Computed values

According to HSE06 on r²SCAN geometries, a Zn atom (bonded to 4 O; 2.56 Å from the defect) at an O vacancy holding two H (charge 0; as two H on metals; the missing O was bonded to 3 In and 1 Zn; nearest metals In at 1.8 Å, Zn at 2.0 Å, In at 2.2 Å, In at 2.6 Å and Ga at 3.5 Å) in amorphous InGaZnO4 (remark: such values missed their lab check; a learned potential made the glass; includes a lasting rearrangement of the glass) has a C_Q(⁶⁷Zn) of 41.6 MHz. According to PBE0-D3(BJ)//ωB97X-D3(BJ), the gas-phase DEA pathway from Mo(CO)(NO) to the fragment anion NO⁻ and its neutral counterpart Mo(CO) (remark: not checked against measurements; a ground state's spin is unsure) has a thermochemical threshold at 0 K of 2.69 eV. At the RPBE on rescaled r²SCAN geometries level, the S interstitial (S_i) in cubic RuAl (Pm-3m) (under 1 bar of S2, if no compound forms) (remark: not checked against measurements) shows a log10 of the equilibrium concentration of dissolved S in atoms per host atom at 100 °C of -37.6, a log10 of the equilibrium concentration of dissolved S in atoms per host atom at 400 °C of -23.1 and a log10 of the equilibrium concentration of dissolved S in atoms per host atom at 800 °C of -16.4. According to harmonic transition-state theory on optB88-vdW//rev-vdW-DF2, the reaction Ni(CH2CHCH2)(Cp)* → Ni(cyclo[CCHCHCHCH])(CH2CHCH2)* + H* on Al/Ni-terminated NiAl(110) precovered with 12.8 Al per nm² (0.94 nm² cell) (remark: the same calculation in rev-vdW-DF2 missed its lab check on clean surfaces' barriers; the surface itself rearranges; an adsorbed state may be short-lived) has a common logarithm of the rate constant of the back reaction in s⁻¹ per site, at 300 °C and unit coverages of -7.4. According to r2SCAN, a freestanding 0.61-nm-thick (111)-oriented thin film of cubic CoSi2 (Fm-3m) (6 atomic layers, both faces Si-terminated and cut 0.77 Å above the next Co layer, with 8.2 O atoms/nm² adsorbed in an ordered layer on the top face, 300 K, current along [1-21]) (remark: not checked against measurements) has a width-normalised ballistic conductance for a chemical potential shift of -0.2 eV of 5.14 G₀/nm, a width-normalised ballistic conductance for a chemical potential shift of -0.1 eV of 6.94 G₀/nm, a width-normalised ballistic conductance for a chemical potential shift of +0.1 eV of 6.41 G₀/nm and a width-normalised ballistic conductance for a chemical potential shift of +0.2 eV of 5.87 G₀/nm. According to HSE06, Tc incorporated on the Si sublattice (Tc_Si) in beta-Si3N4 (P63/m) (in its lowest form at each charge) (remark: the supercell may bias an open shell's anisotropy; not checked against measurements) has a (+1/0) charge transition level above the VBM at -1.5% hydrostatic volume change of 1.702 eV, a (+1/0) charge transition level above the VBM at +1.5% hydrostatic volume change of 1.659 eV, an ε(+1/0) − E_VBM at -2% biaxial (001) strain of 1.685 eV, an ε(+1/0) − E_VBM at +2% biaxial (001) strain of 1.662 eV, an ε(+1/0) − E_VBM for the lowest-energy orientation under [100] uniaxial stress at -1% strain of 1.680 eV and an ε(+1/0) − E_VBM for the lowest-energy orientation under [100] uniaxial stress at +1% strain of 1.681 eV. According to BEEF-vdW on rescaled rev-vdW-DF2 geometries, a substitutional Ru atom in the topmost atomic layer of the stepped Mo(321) surface (remark: the same calculation in rev-vdW-DF2 missed its lab check on pure metals) has an energy to replace one molybdenum atom with ruthenium using the elemental solids as reservoirs of -0.30 eV and an energy of the impurity at this site relative to the same kind of site 4.0 Å deep (negative means more stable here) of -0.80 eV. At the LC-ωPBE-D3(BJ)/SMD//B3LYP-D4 with no outer waters level, the aqueous conversion of [Cu(SO4)(H2O)5] (octahedral, doublet, ligand bound by 1 sulfuryl O) to [Cu(SO4)(H2O)4] (square pyramidal, doublet, ligand bound by 1 sulfuryl O) (balanced by liquid water; ligand, in any protonation state: sulfate) (remark: not checked against measurements) shows a Gibbs energy change under standard-state conditions at 25 °C of -9.0 kJ/mol. At the transition-state theory on r²SCAN+rVV10 level, H2 adsorbed on amorphous TiO2 surface model with OH at 4.1 nm⁻² and a bound Mo(CO)5 species produced from Mo(CO)6 with loss of CO (1.46 nm² cell) (remark: not checked against measurements; one patch of a glass that a learned potential made) shows a log10(ν_des / s⁻¹) for desorption of the intact molecule at 250 °C of 12.4, a log10 of the rate constant for non-dissociative desorption in s⁻¹ at 150 °C of 12.6, a log10 of the rate constant for non-dissociative desorption in s⁻¹ at 250 °C of 12.6, a log10 of the rate constant for non-dissociative desorption in s⁻¹ at 350 °C of 12.6 and a log10 of the rate constant for non-dissociative desorption in s⁻¹ at 450 °C of 12.5. At the r2SCAN level, one N atom replacing one O atom in amorphous In-Ga-Zn oxide (In:Ga:Zn atomic ratio 5:1:6) (at an O site originally bonded to Zn at 1.97 Å, In at 2.05 Å, In at 2.12 Å, Zn at 2.33 Å, Fermi level at the conduction band minimum, against ½N2 and ½O2) (remark: a learned potential made the glass; not checked against measurements, and a related check on crystals missed; one site in one model) shows an energy of formation for charge state +1 of 4.99 eV and an energy of formation for charge state -1 of 4.12 eV. At the scalar-relativistic r²SCAN level, an isolated system of two neutral molybdenum atoms (lowest electronic state found, relative to the separate atoms) (remark: not checked against measurements) shows a pair potential V(r) at r = 0.7 Å of 861.3 eV, a pair potential V(r) at r = 0.8 Å of 515.7 eV, a pair potential V(r) at r = 0.9 Å of 303.4 eV, a pair potential V(r) at r = 1 Å of 178.1 eV, a pair potential V(r) at r = 1.1 Å of 104.5 eV and a pair potential V(r) at r = 1.2 Å of 60.55 eV. According to ωB97M-V//ωB97X-D3(BJ), gaseous SnCl3(NCO) (name: trichloro(isocyanato)tin) (remark: not checked against measurements) has a vertical ionization potential of 11.48 eV, an adiabatic ionization energy (AIE) of 10.81 eV, an EA_vert of 1.12 eV, an adiabatic electron affinity of 2.52 eV and a vertical electron detachment energy of the anion of 3.88 eV.